Compound, Space group, System, Functional, Remark, Result, experimental value
monoclinic GST-225, "Cm, #8", +1% [001] uniaxial strain, PBE, -, a-axis lattice constant 13.75 Å; unit-cell parameter b 6.117 Å; cell parameter along the c axis 9.745 Å; volumetric mass density 5.849 g/cc; average nearest-neighbor distance 2.852 Å; shortest bond length from Ge to its first coordination sphere 2.739 Å, "unstrained Ge2Sb2Te5 (trigonal, P-3m1): density 6.441 g/cm³ (X-ray density)"
ZrSnS4, -, sheet, PBEsol, -, E_vac − E_CBM 6.36 eV, -
tetragonal Hf₂Ti₃N₅, "I4/mmm, #139", -, LDA, -, density of electronic states g(E) within roughly 0.2 eV on either side of the Fermi level 0.381 states/eV per atom, -
monoclinic ZrWMo₂Se₂Te₆, "Pm, #6", -, LDA, -, density of electronic states g(E) within roughly 0.4 eV on either side of the Fermi level 0.435 states/eV per atom, -
cubic SrRu₂ZrO₆, "Fm3̄m, #225", -, SevenNet-0 (machine-learned potential), without LO-TO splitting, maximum zone-center phonon frequency (no LO-TO splitting) 710 1/cm, -
cubic Rb₂KInF₆, -, biaxially strained by +1.2% in the (001) plane, r²SCAN, -, volumetric mass density 3.758 g/cc; average nearest-neighbor distance 2.353 Å; shortest bond length from In to its first coordination sphere 2.071 Å; distance from indium to the furthest atom in its first coordination sphere 2.087 Å; out-of-plane strain normal to (001) -0.368 %, -
GaIn2N3, P3m1, -, PBEsol, -, volumetric mass density 6.691 g/cc; average nearest-neighbor distance 2.046 Å; a-axis lattice constant 3.410 Å; cell parameter along the c axis 8.411 Å; average of the 4 shortest interatomic distances from the In site 2.133 Å, -
orthorhombic Al₂AsSb, "Pmn2₁, #31", -, PBE, -, electron effective mass m* 0.37 m₀, -
tetragonal Sn₂SrCaTi₄O₁₂, "I4/mmm, #139", -, PBEsol, doubtful: it includes the strain energy of another functional's geometry, formation enthalpy -2.96 eV atom⁻¹, -
IrCu, Pm-3m, -, r²SCAN, doubtful, density of electronic states g(E) within roughly 0.2 eV on either side of the Fermi level 0.821 states/eV per atom; maximum local spin moment 0.730 μ_B, -
orthorhombic TiVO₄, "Cmmm, #65", -, PBEsol, -, density of electronic states g(E) within roughly 0.2 eV on either side of the Fermi level 0.464 states/eV per atom; spin polarization P close to the Fermi level 97.34 %; maximum local spin moment 0.917 μ_B, -
SiGe, Ama2, +1.6% uniaxial strain along [100], GFN1-xTB (tight binding), -, lowest zone-center optical phonon frequency (negative if imaginary) 59.58 1/cm, -
rhombohedral HgCdTe₂, "R3̄m, #166", -, PBEsol, -, volumetric mass density 8.688 g/cc; average nearest-neighbor distance 2.997 Å; a-axis lattice constant 4.243 Å; cell parameter along the c axis 20.90 Å; average of the 6 shortest interatomic distances from the Hg site 3.023 Å, -
tetragonal CaZnF₄, "P4/mmm, #123", -, PBE, -, computed band gap 4.11 eV, -
Cu2PbSnS5, P3m1, at 2 GPa, rev-vdW-DF2, -, a-axis lattice constant 3.685 Å; cell parameter along the c axis 14.34 Å; volumetric mass density 6.040 g/cc; average nearest-neighbor distance 2.523 Å; shortest bond length from Sn to its first coordination sphere 2.574 Å; distance from tin to the furthest atom in its first coordination sphere 2.744 Å, -
tetragonal EuIn₂Si₂, "P4mm, #99", -, PET-OMat-S (machine-learned potential), without LO-TO splitting, maximum zone-center phonon frequency (no LO-TO splitting) 291 1/cm, -